Computed values

1. TiWO5 (space group Pmm2), same cell size and shape as SnWO5: PBE avg. NN distance r_NN 1.878 Å, ⟨d⟩ from the Ti site to its 6 NNs 2.070 Å
2. CsCl-type NiGa: PET-OMat-S (machine-learned potential) Voigt–Reuss–Hill shear modulus 43.26 GPa, modulus of elasticity (Hill average) 118.2 GPa, c11 170.7 GPa, c12 136.0 GPa, c44 78.37 GPa, Poisson's ratio ν_H in the Hill approximation 0.366
3. SnCuO2, sheet, uniaxial Δa/a_0 = +0.8%, with a the shortest lattice vector: PBEsol (remark: doubtful) work function φ 5.16 eV
4. ordered Sn0.1Ge0.1Si0.8 (space group R3m), under biaxial strain of +0.75% in the (0001) plane: PET-OMAD-S (machine-learned potential) elastic strain energy 1.262 meV atom⁻¹, avg. in-plane stress (+ = tension) 1.232 GPa
5. ordered HfSi1.5Ge2.5 (space group I-4m2): PET-MAD-S 1.6 (machine-learned potential) E_f 0.31 eV per atom
6. NbMoN2Br2 (space group P-6m2): r2SCAN+rVV10 DOS within ~0.2 eV of E_F 0.781 states/eV per atom
7. PtPdSi2 (space group P21/m), -1% biaxial strain in the (010) plane: PBEsol cell parameter a 5.487 Å, unit cell dimension b 3.598 Å, lattice parameter c 5.918 Å, ρ_calc 10.16 g cm⁻³, avg. NN distance r_NN 2.416 Å, shortest bond length from Pd to its first coordination sphere 2.412 Å
8. HfZrO4 (space group Pc), at 16 GPa: rVV10 average electron effective mass 0.90 mₑ
9. Ba3MgNb2O9 (space group P-3m1): GLLB-SC harmonic average of the effective mass of holes over crystal directions 1.396 mₑ
10. Mg2GeSiN4 (space group Pc): HSE06@PBE calculated band gap 4.98 eV
11. ScGaAl2N4 (space group P4mm), -1% axial strain in the [100] direction: HSE06 calculated E_g^dir 1.876 eV
12. GaBSF4 (space group F-43m): PBE+SOC (remark: doubtful) DOS within ~0.2 eV of E_F 0.168 states/eV per atom